Computed values

With binary-encounter-Bethe (BEB) theory on G0W0 levels//ωB97X-D3(BJ), we obtain for gaseous BMe2(SMe) (name: (methanethiolato)dimethylborane) (remark: not checked against measurements) a total electron impact ionisation cross-section at 10 eV of 0.0795 Å², a total electron impact ionisation cross-section at 12 eV of 0.694 Å², a total electron impact ionisation cross-section at 15 eV of 2.30 Å², a total electron impact ionisation cross-section at 20 eV of 6.09 Å², a total electron impact ionisation cross-section at 30 eV of 11.3 Å² and a total electron impact ionisation cross-section at 50 eV of 15.1 Å².
With binary-encounter-Bethe (BEB) theory on G0W0 levels//ωB97X-D3(BJ), we obtain for gaseous Si(SH)2 (name: bis(sulfanyl)silicon) (remark: not checked against measurements) a total electron impact ionisation cross-section at 10 eV of 0.205 Å², a total electron impact ionisation cross-section at 12 eV of 1.18 Å², a total electron impact ionisation cross-section at 15 eV of 3.21 Å², a total electron impact ionisation cross-section at 20 eV of 6.36 Å², a total electron impact ionisation cross-section at 30 eV of 10.1 Å² and a total electron impact ionisation cross-section at 50 eV of 12.3 Å².
With binary-encounter-Bethe (BEB) theory on G0W0 levels//ωB97X-D3(BJ), we obtain for gaseous BCl(NMe2) (name: chloro(dimethylamido)boron) (remark: not checked against measurements) a total electron impact ionisation cross-section at 10 eV of 0.224 Å², a total electron impact ionisation cross-section at 12 eV of 0.691 Å², a total electron impact ionisation cross-section at 15 eV of 1.98 Å², a total electron impact ionisation cross-section at 20 eV of 5.00 Å², a total electron impact ionisation cross-section at 30 eV of 9.36 Å² and a total electron impact ionisation cross-section at 50 eV of 12.9 Å².
Calculations on gaseous CClBrI2 (name: bromochlorodiiodomethane) with binary-encounter-Bethe (BEB) theory on G0W0 levels//ωB97X-D3(BJ) (remark: not checked against measurements) yield a total electron impact ionisation cross-section at 10 eV of 0.118 Å², a total electron impact ionisation cross-section at 12 eV of 1.78 Å², a total electron impact ionisation cross-section at 15 eV of 5.24 Å², a total electron impact ionisation cross-section at 20 eV of 10.4 Å², a total electron impact ionisation cross-section at 30 eV of 16.4 Å² and a total electron impact ionisation cross-section at 50 eV of 20.2 Å².